First-principles data

With PBE+D3(BJ), we obtain for GaAlAsSb in R3m (+3% shear strain between [1-100] and [11-20]) a strain energy of 2.558 meV per atom and a shear stress of 1.149 GPa.
With MACE-MPA-0 (machine-learned potential), we obtain for Cr3WSb4 in P2/m (remark: doubtful: it relaxed to a cell whose proportions differ from the given one's by over 8%) a GH of 37.04 GPa and a Hill-averaged Young's modulus of 95.52 GPa.